| crystal | case | functional | remark | result |
|---|---|---|---|---|
| a-LuO1.29N0.14/GaN stack | - | r2SCAN with hybrid band edges | a learned potential made the glass; this method failed a lab check: barrier for electrons | electron barrier 1.07 eV |
| Fm-3m Ag(110) on P-4m2 AlInP2(100) [zincblende (110)] | - | r2SCAN+rVV10 | - | shortest distance across 2.49 Å; interface dipole -0.61 eV |
| I-42d AgGaSe2(101) on P42/mnm GeO2(110) | - | r2SCAN+rVV10 with HSE06 band edges | - | valence offset (film less substrate) 2.90 eV; conduction offset (film less substrate) 0.54 eV |
| interface between PdSi and InP(100) | - | r²SCAN | - | interface energy 0.67 J/m² |
| R3m InSe(0001) on P4/nmm LaOF(101) | - | r2SCAN+rVV10 | - | work of separation 0.38 J/m²; shortest distance across 3.36 Å; interface dipole -0.12 eV |
| ScPt3(110)/AlP(110) | - | r2SCAN+rVV10 | - | shortest distance across 2.24 Å; interface dipole 0.09 eV |
| NiSi on Si(110), with segregated S | - | r²SCAN | - | interface energy 1.08 J/m² |
| ZrSi2(001)/LiNbO3(11-20) | - | r2SCAN+rVV10 | - | shortest distance across 1.70 Å |
| F-43m InAs(110) on Cmcm Ta3N5(001) | - | r2SCAN+rVV10 | - | work of separation 0.83 J/m²; shortest distance across 2.27 Å; interface dipole 0.61 eV |
| Mo-for-Ti substitution at the TiSi/Si interface, TiSi(010) ∥ Si(110) | 2D concentration of 1.59×10¹⁴ atoms per cm² | HSE | an idealized interface; the same calculation in r2SCAN failed its lab check | shift of the electron barrier (doped less clean) -0.01 eV |
| interface between PdZn and GaN(10-10) | - | r2SCAN with HSE06 band edges | this method failed its lab check | electron barrier 1.38 eV; hole barrier 1.77 eV |
| Pt(110)/1L phosphorene | - | r2SCAN+rVV10 | the sheet didn't stay whole | unrelaxed work of separation 3.851 J/m²; spacing 1.833 Å; work function of the contact 5.406 eV; change of vacuum level on adding the sheet -0.765 eV |
| interface between V5Si3 and Ge(110) | - | r²SCAN | - | interface energy 1.47 J/m² |
| TiO2(100) (P42/mnm)/tetragonal GeO2(100) | - | r2SCAN+rVV10 with HSE06 band edges | - | valence offset (film less substrate) 0.22 eV; conduction offset (film less substrate) -0.16 eV |
| Cr(110) on a tetragonal PbTiO3(210) substrate | - | r2SCAN+rVV10 with HSE06 band edges | this method failed a lab check: a barrier's change between two metals on one substrate | electron barrier 0.30 eV; hole barrier 2.56 eV |
| Ta2C(01-11)/ZnF2(101) | - | r2SCAN+rVV10 | this method failed a lab check: work of separation | work of separation 1.55 J/m² |
| AlP(110)/CuGaS2(110), fit 4 | - | r2SCAN+rVV10 | this method missed its lab check | valence offset (film less substrate) -0.44 eV; conduction offset (film less substrate) 0.16 eV |
| GaP0.8125Sb0.1875/Al0.25Ga0.75P on Al0.25Ga0.75P(110) | - | HSE06 + spin-orbit coupling | - | electron barrier from the first layer into the second 0.194 eV; hole barrier from the first layer into the second 0.786 eV; computed first layer's gap 1.256 eV; computed second layer's gap 2.236 eV |
| Fm-3m Al(111) on P63/mmc K3P(0001) | - | r2SCAN+rVV10 | this method failed a lab check: work of separation | work of separation 0.46 J/m² |
| interface between TaPd3 and GaN(0001) | - | r²SCAN | - | interface energy 1.74 J/m² |
| K(110) on a Ge2As2Te5(0001) substrate | - | r2SCAN+rVV10 with HSE06 band edges | this method failed a lab check: a barrier's change between two metals on one substrate | electron barrier -0.18 eV; hole barrier 0.63 eV |
| crystalline RuW on amorphous Al2O3 | - | r²SCAN | a learned potential made the glass; this method failed its lab check | effective work function 4.623 eV |
| KAlF4(001)/K2PdCl4(001) | - | r2SCAN+rVV10 | - | work of separation 0.59 J/m²; shortest distance across 2.62 Å; interface dipole -0.28 eV |
| Rh(001) on ZrO2(101) (tetragonal zirconia structure) | - | r2SCAN+rVV10 | - | spacing 1.62 Å |
| interface between YIr2 and GaN(0001) | - | r²SCAN | - | interface energy 0.87 J/m² |
| InP/InGaAs (In content 37.5%) interface on InP(110) | - | HSE06 + spin-orbit coupling | - | electron barrier from the first layer into the second -0.325 eV; hole barrier from the first layer into the second -0.485 eV; computed first layer's gap 1.384 eV; computed second layer's gap 0.575 eV |
| substitutional Zn on the Ga site at the As-terminated ErAs(001)/GaAs(001) interface | 2D concentration of 1.56×10¹⁴ atoms per cm² | r²SCAN | the Fermi level reaches a band edge; an idealized interface; this method failed its lab check on Si and Ge | shift of the electron barrier (doped less clean) -0.02 eV |
| a-Tm0.8Y0.2O1.5/1L WS2 stack | - | r2SCAN with hybrid band edges | a learned potential made the glass; this method failed its lab check; 4f levels left out | electron barrier 3.063 eV; hole barrier 0.546 eV |
| Nb2O5(100)/Y3GaO6(110) | - | r2SCAN+rVV10 | - | work of separation 1.09 J/m²; shortest distance across 2.01 Å; interface dipole 1.47 eV |
| substitutional Mg on the Ga site at the Pd(001)/GaAs(001) interface | 2D concentration of 1.56×10¹⁴ atoms per cm² | r²SCAN | the Fermi level reaches a band edge; an idealized interface; this method failed its lab check on Si and Ge | shift of the electron barrier (doped less clean) 0.37 eV |
| Hg0.3125Cd0.25Mg0.4375S/MgSTe (Te content 6.25%) interface on GaAs(001) | - | HSE06 + spin-orbit coupling | - | electron barrier from the first layer into the second 1.368 eV; hole barrier from the first layer into the second 0.080 eV; computed first layer's gap 2.183 eV; computed second layer's gap 3.631 eV |
| In0.125Ga0.875As0.8125P0.1875/GaAs interface on GaAs(001) | - | HSE06 + spin-orbit coupling | - | electron barrier from the first layer into the second 0.041 eV; hole barrier from the first layer into the second -0.039 eV; computed first layer's gap 1.302 eV; computed second layer's gap 1.304 eV |